Q: What does HSE06 give for corundum-type O3Ti2 (R-3c, no. 167)?
A: The E_form is -3.06 eV/atom.
Experimentally, it has a formation enthalpy of -1520.8 kJ/mol (298 K).

Task: estimate the r²SCAN result for Al (Pm, no. 6) (NSP calculation).
Answer: E_form 0.07 eV/atom

Q: What does r2SCAN+rVV10 give for GaNaSe5Zn3 (P212121, no. 19)?
A: The E_form is -0.86 eV/atom.

Q: What does PBEsol give for Pd5Hg2Ge (P4/mmm)?
A: The E_form is -0.31 eV/atom.

Task: estimate the PBEsol result for Ba5Ga2 (Ibam).
Answer: E_form -0.22 eV/atom

Q: What does r2SCAN+rVV10 give for GaAsO3 (C2/c)?
A: The E_form is -1.65 eV/atom.

Task: estimate the r²SCAN result for Pd8Ti (I4/mmm, no. 139).
Answer: E_form -0.36 eV/atom

Task: estimate the r²SCAN result for O32PtTi15 (Fmmm, no. 69).
Answer: E_form -3.14 eV/atom

Q: What does r2SCAN+rVV10 give for Sr2CaSn2O7 (Cmc21)?
A: The E_form is -2.65 eV/atom.

Task: estimate the HSE06 result for Pb15Zr16TeO48 (Cm).
Answer: E_form -2.51 eV/atom

Q: What does r²SCAN give for CuN3W2 (P-3m1, no. 164)?
A: The E_form is -0.34 eV/atom.

Q: What does r²SCAN give for Ru6Ti7W (R-3, no. 148)?
A: The E_form is -0.70 eV/atom.

Task: estimate the r2SCAN+rVV10 result for HfHgPd2 (P4/nmm, no. 129).
Answer: E_form -0.62 eV/atom

Q: What does r²SCAN give for Hf3GaPbB3 (P321)?
A: The E_form is -0.71 eV/atom.

Q: What does r2SCAN+rVV10 give for CdCuLiS2Se2Si (C2, no. 5)?
A: The E_form is -0.79 eV/atom.

Q: What does HSE06 give for Hf9N32Y20 (R32, no. 155)?
A: The E_form is -1.77 eV/atom.